Simulation summary

At the r²SCAN level, a sheet of CuSO4 shows a length of lattice vector a of 4.738 Å, a lattice parameter b of 6.763 Å and a thickness t measured between outermost atomic centres of 2.966 Å. According to r²SCAN, InNiRh2B [P2/m, #10] has a length of lattice vector a of 3.887 Å, a lattice parameter b of 4.108 Å and a cell parameter along the c axis of 4.109 Å. At the r²SCAN level, Ga5N2As3 [C2, #5] shows a length of lattice vector a of 11.45 Å, a lattice parameter b of 5.181 Å and a cell parameter along the c axis of 8.149 Å. According to GGA-PBEsol, Cu_Si in D03 triiron silicide (x_Cu = 25%) has a length of lattice vector a of 5.555 Å, a mean distance between the dopant and its 8 nearest neighbours of 2.437 Å and a ΔV_atom/V_atom of 1.460 %.